Computed values

ωB97X-D3(BJ) run on gaseous CrO2(OiPr)2, name: diisopropoxodioxochromium finished: net atomic charge of chromium in the Hirshfeld scheme = 0.77 e, Hirshfeld charge q per single-atom O ligand on the central Cr = -0.30 e, Hirshfeld charge on each isopropoxo ligand = -0.08 e